Relaxed structures from a DFT study of W on B's site in Al7BN8 (Cm)

They can include metastable forms and reference structures, such as a clean host or a free molecule. Learned potentials proposed many of the starting structures, and made any amorphous part.

A periodic cell (Al42B5N48W, charge -4, net moment 3 μB), relaxed in HSE06 with forces of up to 0.12 eV/Å left:
96
Lattice="9.7657 0 0.0055 4.8829 -9.1373 0.0027 -0.0177 0 -10.5579" pbc="T T T"
Al 9.875 -9.122 -10.539
Al 4.992 -6.091 -10.528
N 12.881 -6.063 -10.509
N 10.414 -7.58 -9.668
Al 7.365 -4.535 -9.695
Al 2.475 -1.504 -9.676
N 5.559 -1.537 -9.721
Al 7.413 -1.549 -9.74
Al 7.358 -7.682 -9.596
N 5.457 -7.631 -9.621
Al 12.271 -7.565 -9.628
Al 2.488 -4.571 -9.618
N 10.367 -4.597 -9.622
N 5.471 -4.532 -9.642
N 10.346 -1.523 -9.648
N 3.24 -1.99 -8.085
N 8.087 -7.236 -7.952
Al 5.039 -1.615 -7.953
Al 9.896 -7.538 -7.896
Al 4.922 -4.572 -7.86
N 7.907 -4.346 -7.859
N 7.866 -1.618 -7.879
Al 9.797 -1.532 -7.854
Al 4.913 -7.61 -7.836
N 12.745 -7.498 -7.765
N 3.02 -4.811 -7.763
Al 9.812 -4.553 -7.846
W 2.857 -0.086 -7.184
B 7.355 -3.036 -7.079
N 5.534 -6.077 -6.993
N 10.62 -6.068 -6.98
B 12.227 -6.108 -6.985
Al 2.482 -3.164 -6.951
N 5.732 -3.076 -7.037
N 10.409 -3.051 -6.977
N 0.594 -0.002 -7.01
N 5.41 -0.013 -7.003
Al 7.377 -5.92 -6.944
Al 7.343 -0.032 -6.95
N 7.853 -3.022 -5.613
N 12.775 -6.111 -5.375
Al 4.904 -6.078 -5.263
Al 5.046 -3.038 -5.27
Al 9.884 -6.087 -5.242
N 8.007 -6.005 -5.202
N 3.154 -3.075 -5.233
Al 9.71 -3.041 -5.231
Al 0.103 -0.002 -5.246
Al 4.889 -0.012 -5.174
N 7.968 -0.045 -5.205
N 7.964 -9.092 -4.87
N 5.529 -4.582 -4.359
N 10.411 -4.556 -4.358
N 10.381 -1.538 -4.35
Al 12.276 -7.66 -4.334
N 5.475 -7.577 -4.334
N 10.414 -7.605 -4.334
Al 7.367 -7.497 -4.259
Al 2.514 -4.562 -4.344
Al 7.454 -4.422 -4.261
Al 2.493 -1.577 -4.31
Al 7.454 -1.636 -4.268
N 5.552 -1.531 -4.34
Al 4.939 -7.642 -2.555
Al 9.818 -7.568 -2.565
Al 5.004 -4.571 -2.579
Al 9.745 -4.521 -2.602
Al 9.752 -1.569 -2.59
Al 4.988 -1.535 -2.576
N 12.798 -7.671 -2.488
N 3.077 -4.458 -2.522
N 3.059 -1.727 -2.479
N 7.908 -7.481 -2.44
N 7.863 -4.902 -2.398
N 7.875 -1.169 -2.399
Al 7.466 -3.045 -1.904
N 10.57 -9.089 -1.729
B 12.227 -9.058 -1.693
B 7.361 -6.153 -1.657
N 5.67 -6.127 -1.708
N 10.414 -6.044 -1.712
Al 12.254 -6.046 -1.683
B 2.493 -3.055 -1.713
N 5.586 -3.052 -1.732
N 10.628 -3.057 -1.729
N 0.663 -0.034 -1.729
Al 2.507 -0.039 -1.747
N 2.993 -3.074 -0.18
N 12.778 -9.076 -0.094
N 7.844 -6.124 -0.1
N 8.035 -3.06 -0.07
Al 9.741 -6.092 0.002
Al 9.902 -3.063 -0.002
Al 4.894 -3.033 -0.031
Al 0.019 -0.001 -0.003
N 3.147 -0.012 -0.025

A periodic cell (Al42B5N48W, charge -1), relaxed in HSE06:
96
Lattice="9.7657 0 0.0055 4.8829 -9.1373 0.0027 -0.0177 0 -10.5579" pbc="T T T"
Al -0.008 -0.001 -10.555
Al 4.99 -6.078 -10.538
N 12.888 -6.087 -10.539
N 8.006 -3.052 -10.542
Al 9.873 -3.062 -10.536
N 3.11 -0.001 -10.517
Al 5.002 -0.001 -10.529
Al 7.34 -7.576 -9.723
N 10.415 -7.589 -9.679
Al 12.274 -7.588 -9.657
Al 2.458 -1.564 -9.726
Al 7.391 -1.55 -9.66
N 5.533 -1.549 -9.683
N 5.466 -7.628 -9.643
Al 2.476 -4.614 -9.639
N 10.358 -4.602 -9.626
N 5.475 -4.537 -9.628
Al 7.359 -4.524 -9.636
N 10.35 -1.512 -9.64
N 8.045 -7.33 -8.035
N 3.166 -1.812 -8.041
Al 9.893 -7.553 -7.899
Al 4.933 -4.58 -7.852
Al 5.01 -1.585 -7.902
Al 4.93 -7.617 -7.844
N 12.768 -7.49 -7.799
N 3.024 -4.78 -7.792
Al 9.816 -4.559 -7.849
N 7.907 -4.36 -7.789
N 7.884 -1.649 -7.801
Al 9.813 -1.523 -7.842
N 5.527 -6.088 -6.995
N 10.613 -6.071 -6.998
B 12.22 -6.102 -7.006
Al 7.359 -5.981 -6.995
Al 2.476 -3.158 -6.999
N 5.73 -3.068 -7.002
N 10.41 -3.051 -6.992
B 7.338 -3.037 -7.009
N 0.669 -0.002 -7.002
W 2.979 -0.003 -7.019
N 5.477 0.001 -7.016
Al 7.352 -0.001 -6.974
N 12.749 -6.096 -5.396
N 7.867 -3.043 -5.4
Al 4.871 -6.091 -5.279
N 7.991 -6.099 -5.256
Al 9.88 -6.111 -5.263
N 3.108 -3.04 -5.259
Al 4.997 -3.028 -5.266
Al 9.755 -3.048 -5.276
Al 0.107 -0.001 -5.253
Al 4.876 -0.002 -5.211
N 7.98 -0.001 -5.236
N 3.028 -0.001 -4.925
Al 12.265 -7.64 -4.352
Al 2.485 -4.554 -4.377
N 5.486 -4.585 -4.367
Al 7.368 -4.585 -4.375
N 10.369 -4.554 -4.364
Al 7.383 -1.499 -4.355
N 5.459 -7.577 -4.333
N 10.402 -7.618 -4.337
Al 7.336 -7.534 -4.253
Al 2.453 -1.605 -4.256
N 10.342 -1.562 -4.33
N 5.521 -1.521 -4.34
Al 4.941 -7.623 -2.559
Al 9.839 -7.595 -2.572
Al 4.952 -4.56 -2.589
Al 9.835 -4.579 -2.587
Al 4.957 -1.543 -2.575
Al 9.824 -1.516 -2.556
N 12.797 -7.752 -2.498
N 7.918 -7.434 -2.45
N 7.917 -4.681 -2.537
N 3.035 -4.458 -2.54
N 3.035 -1.705 -2.454
N 7.915 -1.387 -2.5
N 5.702 -6.081 -1.733
B 7.351 -6.07 -1.706
N 10.427 -6.081 -1.714
Al 12.263 -6.093 -1.702
B 2.468 -3.069 -1.71
N 5.544 -3.057 -1.717
N 10.585 -3.057 -1.731
Al 7.38 -3.046 -1.704
N 0.671 0 -1.716
Al 2.511 -0.001 -1.705
N 5.699 0 -1.737
B 7.339 -0.001 -1.715
N 7.859 -6.043 -0.17
N 2.976 -3.097 -0.174
N 7.886 -0.001 -0.136
Al 9.762 -6.095 0
Al 4.88 -3.044 -0.002

A periodic cell (Al42B5N48W, charge -1, net moment 2 μB), relaxed in HSE06:
96
Lattice="9.7657 0 0.0055 4.8829 -9.1373 0.0027 -0.0177 0 -10.5579" pbc="T T T"
Al -0.006 -0.006 -10.55
Al 5 -6.089 -10.529
N 12.892 -6.091 -10.531
N 8.005 -3.066 -10.535
Al 9.874 -3.074 -10.535
N 3.126 -0.005 -10.547
Al 5.004 -0.008 -10.538
N 10.413 -7.599 -9.678
Al 12.272 -7.593 -9.655
N 5.539 -1.56 -9.694
Al 7.394 -1.557 -9.672
Al 2.454 -1.541 -9.726
N 5.465 -7.637 -9.628
Al 7.353 -7.629 -9.65
Al 2.474 -4.616 -9.637
N 10.353 -4.614 -9.618
N 5.469 -4.54 -9.619
Al 7.355 -4.54 -9.626
N 10.338 -1.525 -9.639
N 3.2 -1.886 -8.06
N 8.064 -7.297 -7.984
Al 9.887 -7.546 -7.908
Al 5.056 -1.628 -7.921
Al 4.916 -7.63 -7.842
N 12.745 -7.504 -7.789
N 3.02 -4.801 -7.783
Al 4.928 -4.603 -7.844
Al 9.803 -4.572 -7.843
N 7.897 -4.356 -7.773
N 7.847 -1.646 -7.8
Al 9.778 -1.541 -7.849
W 2.867 -0.14 -7.123
N 5.523 -6.107 -6.985
N 10.611 -6.077 -6.987
B 12.214 -6.106 -6.997
Al 7.361 -5.984 -6.963
Al 2.471 -3.193 -6.983
N 5.728 -3.092 -6.989
B 7.332 -3.055 -6.996
N 10.404 -3.059 -6.995
N 0.621 -0.027 -7.003
N 5.395 -0.013 -7.001
Al 7.325 -0.005 -6.966
N 12.746 -6.097 -5.387
N 7.866 -3.037 -5.392
Al 4.869 -6.095 -5.27
N 3.107 -3.043 -5.251
Al 4.992 -3.039 -5.255
Al 9.757 -3.043 -5.272
N 7.999 -6.074 -5.231
Al 9.882 -6.096 -5.248
Al 0.09 -0.003 -5.246
Al 4.874 -0.006 -5.178
N 7.957 0 -5.232
N 7.923 -9.098 -4.944
Al 2.487 -4.552 -4.362
N 5.487 -4.589 -4.357
Al 7.37 -4.576 -4.354
N 10.373 -4.544 -4.353
N 5.454 -7.582 -4.331
N 10.4 -7.613 -4.332
Al 12.262 -7.635 -4.341
Al 7.34 -7.522 -4.261
Al 2.463 -1.575 -4.28
N 10.347 -1.554 -4.331
N 5.513 -1.528 -4.332
Al 7.378 -1.502 -4.345
Al 4.941 -7.626 -2.554
Al 9.831 -7.592 -2.565
Al 4.951 -4.567 -2.579
Al 9.832 -4.579 -2.577
Al 4.948 -1.549 -2.566
Al 9.829 -1.517 -2.554
N 12.796 -7.754 -2.493
N 7.918 -4.675 -2.522
N 3.036 -4.464 -2.533
N 3.028 -1.703 -2.468
N 7.916 -1.39 -2.497
N 7.911 -7.421 -2.449
Al 7.394 -9.13 -1.714
N 5.699 -6.087 -1.726
B 7.347 -6.086 -1.687
N 10.425 -6.082 -1.705
Al 12.263 -6.095 -1.691
B 2.464 -3.067 -1.711
N 5.541 -3.061 -1.712
N 10.584 -3.058 -1.73
Al 7.379 -3.049 -1.696
N 0.671 -0.002 -1.712
N 5.704 -0.002 -1.742
B 7.34 -0.002 -1.717
N 2.965 -3.093 -0.178
N 7.846 -6.067 -0.148
N 7.886 -0.004 -0.134
Al 9.746 -6.105 0.006
Al 4.867 -3.055 -0.003

A periodic cell (Al42B5N48W, charge -3), relaxed in HSE06 with forces of up to 0.12 eV/Å left:
96
Lattice="9.7657 0 0.0055 4.8829 -9.1373 0.0027 -0.0177 0 -10.5579" pbc="T T T"
Al 9.869 -9.121 -10.519
Al 4.975 -6.093 -10.536
N 12.873 -6.075 -10.521
N 3.096 -0.011 -10.493
Al 7.333 -7.593 -9.682
N 10.404 -7.576 -9.657
Al 7.368 -4.523 -9.708
Al 2.461 -1.58 -9.722
N 5.533 -1.54 -9.698
Al 7.396 -1.547 -9.728
N 5.459 -7.635 -9.626
Al 12.264 -7.57 -9.624
Al 2.483 -4.596 -9.631
N 10.368 -4.59 -9.624
N 5.479 -4.544 -9.648
N 10.355 -1.519 -9.641
N 8.035 -7.342 -7.989
N 3.159 -1.827 -8.04
Al 9.884 -7.555 -7.878
Al 4.939 -4.578 -7.868
N 7.907 -4.376 -7.873
Al 5.003 -1.58 -7.918
N 7.885 -1.63 -7.879
Al 4.928 -7.616 -7.831
N 12.766 -7.488 -7.77
N 3.029 -4.78 -7.785
Al 9.813 -4.55 -7.849
Al 9.807 -1.534 -7.845
B 7.349 -3.037 -7.083
N 5.535 -6.081 -6.995
N 10.614 -6.069 -6.99
B 12.231 -6.106 -6.987
Al 7.371 -5.949 -6.976
Al 2.472 -3.161 -6.98
N 5.715 -3.067 -7.047
N 10.407 -3.052 -6.971
N 0.661 -0.006 -7.005
W 2.984 -0.019 -7.003
N 5.483 -0.003 -7.002
Al 7.365 -0.032 -6.956
N 7.846 -3.038 -5.618
N 12.771 -6.101 -5.389
Al 4.902 -6.078 -5.266
N 3.135 -3.035 -5.255
Al 5.04 -3.027 -5.274
Al 9.884 -6.099 -5.248
N 8 -6.048 -5.23
Al 9.703 -3.045 -5.226
Al 0.105 -0.004 -5.25
Al 4.922 -0.012 -5.184
N 7.981 -0.045 -5.209
N 7.955 -9.123 -4.919
Al 2.507 -4.55 -4.362
N 5.518 -4.578 -4.368
N 10.403 -4.562 -4.366
Al 12.28 -7.659 -4.338
N 5.473 -7.58 -4.333
N 10.414 -7.61 -4.328
Al 7.445 -4.442 -4.287
Al 7.459 -1.637 -4.27
N 5.557 -1.53 -4.335
N 10.381 -1.538 -4.344
Al 7.356 -7.509 -4.241
Al 2.478 -1.594 -4.247
Al 4.933 -7.648 -2.554
Al 9.83 -7.569 -2.56
Al 5.007 -4.569 -2.585
Al 9.743 -4.515 -2.609
Al 9.737 -1.576 -2.587
Al 5.01 -1.532 -2.568
N 12.795 -7.67 -2.49
N 3.075 -4.441 -2.531
N 7.916 -7.512 -2.433
N 7.859 -4.911 -2.43
N 3.073 -1.707 -2.448
N 7.866 -1.164 -2.397
Al 7.473 -3.045 -1.916
N 10.557 -9.087 -1.711
B 12.222 -9.057 -1.684
N 5.676 -6.131 -1.711
B 7.353 -6.147 -1.68
N 10.415 -6.038 -1.718
Al 12.253 -6.043 -1.698
B 2.495 -3.068 -1.713
N 5.595 -3.057 -1.733
N 10.64 -3.055 -1.721
N 0.658 -0.039 -1.723
Al 2.499 -0.041 -1.696
N 3.012 -3.095 -0.168
N 12.766 -9.08 -0.09
N 7.86 -6.098 -0.127
N 8.029 -3.049 -0.074
Al 9.761 -6.084 -0.003
Al 9.89 -3.06 -0.002
Al 4.918 -3.044 -0.032
Al 0.005 -0.006 -0.003

A periodic cell (Al42B5N48W, charge -3, net moment 2 μB), relaxed in HSE06 with forces of up to 0.12 eV/Å left:
96
Lattice="9.7657 0 0.0055 4.8829 -9.1373 0.0027 -0.0177 0 -10.5579" pbc="T T T"
Al 9.875 -9.122 -10.534
Al 4.992 -6.1 -10.53
N 12.883 -6.075 -10.516
N 3.115 -0.009 -10.524
N 10.405 -7.581 -9.659
Al 7.369 -4.531 -9.702
Al 2.462 -1.554 -9.73
N 5.544 -1.547 -9.721
Al 7.405 -1.548 -9.748
N 5.465 -7.639 -9.613
Al 7.355 -7.636 -9.606
Al 12.266 -7.569 -9.626
Al 2.486 -4.592 -9.634
N 10.369 -4.597 -9.623
N 5.477 -4.542 -9.645
N 10.349 -1.526 -9.643
N 3.204 -1.891 -8.065
Al 9.886 -7.542 -7.887
N 8.062 -7.305 -7.929
Al 4.94 -4.597 -7.866
N 7.904 -4.364 -7.864
Al 5.063 -1.621 -7.949
N 7.853 -1.621 -7.884
Al 9.777 -1.546 -7.855
Al 4.919 -7.623 -7.83
N 12.748 -7.496 -7.763
N 3.03 -4.794 -7.781
Al 9.807 -4.556 -7.849
B 7.349 -3.046 -7.082
W 2.872 -0.156 -7.114
N 5.537 -6.093 -6.989
N 10.618 -6.069 -6.983
B 12.229 -6.106 -6.982
Al 2.473 -3.188 -6.968
N 5.719 -3.088 -7.041
N 10.408 -3.054 -6.98
N 0.617 -0.026 -7.007
N 5.404 -0.018 -7
Al 7.343 -0.031 -6.953
Al 7.379 -5.939 -6.946
N 7.849 -3.022 -5.621
N 12.772 -6.096 -5.385
Al 4.903 -6.076 -5.261
N 3.141 -3.033 -5.252
Al 5.042 -3.032 -5.269
Al 9.887 -6.078 -5.239
N 8.008 -6.009 -5.204
Al 9.708 -3.035 -5.228
Al 0.091 -0.001 -5.244
Al 4.916 -0.005 -5.164
N 7.962 -0.04 -5.21
N 7.959 -9.068 -4.953
N 5.523 -4.576 -4.363
Al 2.514 -4.542 -4.352
N 10.412 -4.547 -4.36
N 5.472 -7.577 -4.333
N 10.416 -7.599 -4.33
Al 12.28 -7.65 -4.333
Al 7.364 -7.487 -4.251
Al 7.453 -4.421 -4.268
Al 2.492 -1.555 -4.283
Al 7.457 -1.636 -4.266
N 5.549 -1.526 -4.337
N 10.387 -1.528 -4.346
Al 4.938 -7.643 -2.552
Al 9.827 -7.561 -2.559
Al 5.01 -4.57 -2.582
Al 9.748 -4.515 -2.603
Al 9.749 -1.566 -2.586
Al 5.003 -1.531 -2.567
N 12.799 -7.668 -2.489
N 3.078 -4.439 -2.528
N 3.069 -1.697 -2.47
N 7.916 -7.495 -2.435
N 7.866 -4.904 -2.408
N 7.873 -1.163 -2.4
Al 7.473 -3.044 -1.913
N 10.567 -9.084 -1.721
B 12.228 -9.052 -1.691
N 5.678 -6.129 -1.708
B 7.358 -6.15 -1.664
N 10.42 -6.037 -1.713
Al 12.258 -6.041 -1.692
B 2.495 -3.059 -1.722
N 5.594 -3.053 -1.736
N 10.638 -3.051 -1.726
N 0.663 -0.033 -1.72
Al 2.504 -0.027 -1.709
N 3.005 -3.087 -0.18
N 12.772 -9.077 -0.093
N 7.852 -6.118 -0.103
N 8.032 -3.056 -0.074
Al 9.75 -6.089 -0.002
Al 4.91 -3.051 -0.041
Al 9.895 -3.066 -0.005
Al 0.013 -0.003 0.001

A periodic cell (Al42B5N48W, charge -2, net moment 1 μB), relaxed in HSE06:
96
Lattice="9.7657 0 0.0055 4.8829 -9.1373 0.0027 -0.0177 0 -10.5579" pbc="T T T"
Al -0.007 -0.003 -10.557
Al 9.88 -9.129 -10.523
Al 4.986 -6.085 -10.536
N 12.884 -6.08 -10.529
Al 9.876 -3.06 -10.545
N 3.107 -0.005 -10.504
Al 7.34 -7.585 -9.702
N 10.412 -7.581 -9.668
Al 7.367 -4.523 -9.672
Al 2.464 -1.571 -9.723
N 5.537 -1.544 -9.691
Al 7.398 -1.547 -9.693
N 5.466 -7.63 -9.634
Al 12.272 -7.578 -9.639
Al 2.484 -4.604 -9.634
N 10.367 -4.595 -9.624
N 5.481 -4.539 -9.638
N 10.357 -1.515 -9.64
N 8.043 -7.337 -8.012
N 3.167 -1.821 -8.04
Al 9.892 -7.552 -7.889
Al 4.939 -4.579 -7.859
Al 5.011 -1.584 -7.91
Al 4.931 -7.615 -7.838
N 12.77 -7.488 -7.783
N 3.03 -4.779 -7.787
Al 9.818 -4.554 -7.848
N 7.91 -4.369 -7.831
N 7.887 -1.637 -7.84
Al 9.812 -1.528 -7.843
N 5.534 -6.084 -6.995
N 10.616 -6.069 -6.993
B 12.229 -6.103 -6.995
Al 7.368 -5.967 -6.986
Al 2.477 -3.159 -6.988
N 5.725 -3.068 -7.022
N 10.411 -3.05 -6.98
B 7.347 -3.038 -7.041
N 0.666 -0.003 -7.003
W 2.979 -0.012 -7.01
N 5.481 -0.001 -7.009
Al 7.36 -0.015 -6.966
N 7.859 -3.04 -5.522
N 12.763 -6.097 -5.393
Al 4.89 -6.084 -5.272
Al 9.883 -6.106 -5.255
N 3.123 -3.037 -5.255
Al 5.02 -3.027 -5.269
Al 9.733 -3.046 -5.25
Al 0.108 0.001 -5.252
N 7.997 -6.074 -5.243
Al 4.902 -0.007 -5.196
N 7.981 -0.022 -5.223
N 7.936 -9.131 -4.918
Al 2.498 -4.552 -4.368
N 5.507 -4.581 -4.367
N 10.386 -4.559 -4.364
N 5.469 -7.577 -4.332
N 10.411 -7.614 -4.332
Al 12.275 -7.647 -4.344
Al 7.409 -4.52 -4.334
Al 2.467 -1.599 -4.25
Al 7.426 -1.562 -4.314
N 5.545 -1.526 -4.337
N 10.362 -1.547 -4.337
Al 7.349 -7.523 -4.246
Al 4.94 -7.634 -2.555
Al 9.837 -7.582 -2.565
Al 4.982 -4.564 -2.586
Al 9.793 -4.547 -2.595
Al 4.985 -1.536 -2.571
Al 9.786 -1.544 -2.569
N 12.799 -7.707 -2.494
N 7.888 -4.818 -2.473
N 3.058 -4.447 -2.534
N 3.057 -1.705 -2.45
N 7.92 -7.475 -2.441
N 7.891 -1.253 -2.439
Al 7.433 -3.043 -1.81
N 10.572 -9.111 -1.722
B 12.226 -9.097 -1.698
N 5.691 -6.105 -1.721
B 7.356 -6.105 -1.694
N 10.425 -6.058 -1.715
Al 12.262 -6.067 -1.699
B 2.487 -3.069 -1.71
N 5.576 -3.056 -1.726
N 10.616 -3.056 -1.722
N 0.668 -0.019 -1.719
Al 2.509 -0.02 -1.7
N 2.999 -3.095 -0.17
N 12.771 -9.107 -0.108
N 7.862 -6.071 -0.146
Al 9.764 -6.088 -0.001
Al 4.904 -3.043 -0.018
N 8.028 -3.05 -0.032

A periodic cell (Al42B5N48W, charge -2, net moment 5 μB), relaxed in HSE06:
96
Lattice="9.7657 0 0.0055 4.8829 -9.1373 0.0027 -0.0177 0 -10.5579" pbc="T T T"
Al 0.005 0.001 -10.556
N 3.137 -0.005 -10.554
Al 9.892 -9.129 -10.547
Al 5.001 -6.084 -10.535
N 12.893 -6.075 -10.52
Al 9.888 -3.062 -10.547
Al 7.366 -7.627 -9.661
N 10.413 -7.585 -9.673
Al 12.27 -7.575 -9.651
Al 7.368 -4.53 -9.666
Al 2.485 -1.531 -9.7
N 5.546 -1.543 -9.706
Al 7.402 -1.548 -9.712
N 5.47 -7.628 -9.626
Al 2.488 -4.592 -9.627
N 10.367 -4.599 -9.619
N 5.477 -4.533 -9.631
N 10.357 -1.517 -9.637
N 3.218 -1.903 -8.054
N 8.076 -7.28 -7.989
Al 4.887 -7.59 -7.852
Al 9.904 -7.525 -7.9
Al 4.929 -4.584 -7.853
Al 5.045 -1.625 -7.935
Al 9.769 -1.549 -7.859
N 12.729 -7.498 -7.782
N 3.022 -4.798 -7.772
Al 9.814 -4.551 -7.845
N 7.907 -4.35 -7.821
N 7.847 -1.628 -7.844
W 2.699 -0.052 -7.114
N 5.535 -6.09 -6.994
N 10.615 -6.062 -6.981
B 12.223 -6.097 -6.99
Al 7.378 -5.956 -6.965
Al 2.489 -3.158 -6.966
N 5.73 -3.082 -7.011
B 7.344 -3.047 -7.039
N 10.413 -3.045 -6.983
N 0.56 0.001 -7.015
N 5.37 -0.012 -7.001
Al 7.327 -0.017 -6.965
N 7.866 -3.031 -5.523
N 12.77 -6.104 -5.385
Al 4.899 -6.088 -5.268
Al 5.032 -3.049 -5.256
Al 4.952 -9.135 -5.235
Al 9.89 -6.083 -5.243
N 8.012 -6.045 -5.226
N 3.146 -3.062 -5.241
Al 9.743 -3.038 -5.25
Al 4.929 -0.002 -5.154
N 7.945 -0.023 -5.222
N 7.987 -9.115 -4.932
Al 2.512 -4.555 -4.353
N 5.524 -4.593 -4.357
N 10.401 -4.545 -4.355
N 5.481 -7.588 -4.338
N 10.419 -7.598 -4.327
Al 12.279 -7.638 -4.332
Al 7.375 -7.523 -4.275
Al 7.425 -4.508 -4.315
Al 2.495 -1.582 -4.3
Al 7.429 -1.576 -4.302
N 5.548 -1.536 -4.333
N 10.373 -1.533 -4.346
Al 4.957 -7.631 -2.555
Al 9.834 -7.576 -2.56
Al 4.987 -4.567 -2.58
Al 9.803 -4.548 -2.587
Al 4.977 -1.543 -2.569
Al 9.807 -1.538 -2.571
N 12.812 -7.707 -2.492
N 7.92 -7.461 -2.454
N 7.901 -4.811 -2.459
N 3.066 -4.455 -2.527
N 3.053 -1.712 -2.473
N 7.909 -1.256 -2.439
Al 7.438 -3.045 -1.804
N 10.588 -9.112 -1.738
B 12.24 -9.096 -1.707
N 5.698 -6.105 -1.721
B 7.365 -6.11 -1.688
N 10.434 -6.06 -1.709
Al 12.272 -6.067 -1.69
B 2.49 -3.061 -1.713
N 5.58 -3.056 -1.724
N 10.617 -3.054 -1.727
N 0.679 -0.016 -1.718
Al 2.521 -0.018 -1.725
N 2.99 -3.082 -0.176
N 12.779 -9.104 -0.112
N 7.855 -6.085 -0.137
Al 9.754 -6.088 0
N 8.036 -3.054 -0.028
Al 4.892 -3.044 -0.022

A periodic cell (Al42B5N48W, net moment 1 μB), relaxed in HSE06 with forces of up to 0.17 eV/Å left:
96
Lattice="9.7657 0 0.0055 4.8829 -9.1373 0.0027 -0.0177 0 -10.5579" pbc="T T T"
Al -0.002 -0.001 -10.556
Al 4.999 -6.078 -10.542
N 12.897 -6.088 -10.541
N 8.015 -3.05 -10.544
Al 9.882 -3.061 -10.539
N 3.117 -0.001 -10.504
Al 5.007 -0.001 -10.539
Al 7.344 -7.578 -9.722
N 10.415 -7.586 -9.687
Al 12.277 -7.589 -9.671
Al 2.462 -1.562 -9.723
N 5.532 -1.553 -9.69
Al 7.394 -1.55 -9.675
N 5.472 -7.626 -9.637
Al 2.482 -4.619 -9.644
N 10.365 -4.601 -9.625
N 5.483 -4.537 -9.628
Al 7.365 -4.519 -9.641
N 10.356 -1.513 -9.635
N 8.056 -7.364 -7.993
N 3.175 -1.774 -7.995
Al 4.905 -7.614 -7.855
Al 9.937 -7.529 -7.917
Al 4.938 -4.595 -7.855
Al 9.822 -4.545 -7.851
Al 5.053 -1.61 -7.92
Al 9.789 -1.526 -7.853
N 12.742 -7.498 -7.798
N 3.029 -4.776 -7.793
N 7.913 -4.363 -7.79
N 7.858 -1.641 -7.8
W 7.766 -9.136 -7.095
N 5.531 -6.101 -6.997
N 10.612 -6.057 -6.994
B 12.22 -6.092 -6.995
Al 7.362 -5.967 -6.98
Al 2.48 -3.171 -6.984
N 5.73 -3.082 -6.998
B 7.338 -3.046 -6.999
N 10.415 -3.037 -6.995
N 0.664 -0.001 -7.009
N 5.391 -0.001 -7
Al 7.327 -0.001 -6.971
N 12.751 -6.094 -5.4
N 7.869 -3.045 -5.403
Al 4.876 -6.096 -5.277
N 8.001 -6.102 -5.252
Al 9.888 -6.093 -5.252
N 3.118 -3.037 -5.256
Al 5.005 -3.046 -5.256
Al 9.76 -3.044 -5.275
Al 0.093 -0.001 -5.248
Al 4.9 -0.001 -5.173
N 7.965 -0.001 -5.244
N 3.039 -0.001 -5.01
N 5.496 -4.596 -4.364
Al 7.378 -4.59 -4.366
Al 2.495 -4.548 -4.369
N 10.379 -4.543 -4.361
Al 7.387 -1.504 -4.351
N 5.468 -7.586 -4.339
N 10.402 -7.61 -4.335
Al 12.27 -7.635 -4.348
Al 7.345 -7.544 -4.26
Al 2.463 -1.596 -4.262
N 10.351 -1.553 -4.336
N 5.52 -1.528 -4.339
Al 4.95 -7.626 -2.56
Al 9.847 -7.591 -2.565
Al 4.961 -4.564 -2.587
Al 9.844 -4.575 -2.584
Al 4.964 -1.547 -2.568
Al 9.834 -1.513 -2.557
N 12.804 -7.75 -2.502
N 7.927 -7.446 -2.456
N 7.926 -4.688 -2.532
N 3.044 -4.451 -2.534
N 3.044 -1.693 -2.459
N 7.923 -1.388 -2.504
N 5.713 -6.086 -1.734
B 7.354 -6.071 -1.709
N 10.437 -6.077 -1.715
Al 12.273 -6.09 -1.704
B 2.472 -3.068 -1.712
N 5.554 -3.061 -1.719
N 10.596 -3.053 -1.731
Al 7.39 -3.048 -1.707
N 0.679 0 -1.712
Al 2.516 -0.001 -1.697
N 5.709 0 -1.741
B 7.347 -0.001 -1.721
N 7.865 -6.047 -0.161
N 2.983 -3.092 -0.164
N 7.889 -0.001 -0.138
Al 9.768 -6.085 -0.009
Al 4.885 -3.054 -0.012
